DFT results

Ac<sub>2</sub>YRb<sub>3</sub>Se<sub>6</sub> [C2/m, #12]; r2SCAN+rVV10; field gradient Vzz (Y): 0.82 ×10²¹ V/m²; field gradient's asymmetry (Y): 0.03; field gradient Vzz (Ac): 12.4 ×10²¹ V/m²; field gradient's asymmetry (Ac): 0.00
Sn<sub>3</sub>Ni<sub>2</sub>La<sub>2</sub> [Cmcm, #63]; r2SCAN; nearest neighbours (Ni–Sn): 2.70 Å; nearest neighbours (La–Ni): 2.91 Å; nearest neighbours (La–Sn): 3.22 Å
NaTlBaO3 [C2/c]; HSE06; calculated least direct gap: 2.41 eV; calculated band gap with spin-orbit coupling: 2.40 eV; calculated least direct gap with spin-orbit coupling: 2.40 eV
Na4TlCu3F12 [Im-3]; r2SCAN+U; states at the Fermi level per eV per atom of its element (Tl 6s): 0.007; states at the Fermi level per eV per atom of its element (Tl 6p): 0.037; states at the Fermi level per eV per atom of its element (Cu 3d): 1.68; states at the Fermi level per eV per atom of its element (F 2p): 0.81